First-principles data

MnNBr (Cmmm), at 6 GPa | DFT-r2SCAN | cell volume per atom 15.4 Å³/atom